Na4OBr2 [I4/mmm], (001) surface, 21.8 Å film; HSE06@PBE (remark: doubtful: the cell may not be fully relaxed); ionization potential (IP): 5.4 eV
ordered In₀.₅Ga₀.₅P(112̄0) slab [No. 156], d_slab = 4.0 Å; r2SCAN; ionization potential (IP): 5.9 eV
HfSnS₄(0 1 0) slab [No. 7], d_slab = 18.9 Å; PBEsol; ionization potential (IP): 6.0 eV
GaAl₂AsSb₂(112̄0) slab [No. 156], d_slab = 4.3 Å; LAK; ionization potential (IP): 5.3 eV
Hf₂ZrSe₄S₂, 2D slab; PBEsol; ionization potential (IP): 5.7 eV
stishovite (SiO₂) [No. 136], (0 0 1) facet, d_slab = 5.4 Å; HSE06@PBE; ionization potential (IP): 9.4 eV [measured: SiO2 (amorphous): ionisation energy 9.4 eV]
corundum-type In2O3 [R-3c], (0001) surface, 9.8 Å film; PBE+D3(BJ); ionization potential (IP): 6.5 eV [measured: In2O3 (Ia-3): ionisation energy 8.15 eV]
CuInO₂(112̄0) slab [No. 156], d_slab = 5.2 Å; r2SCAN; ionization potential (IP): 4.7 eV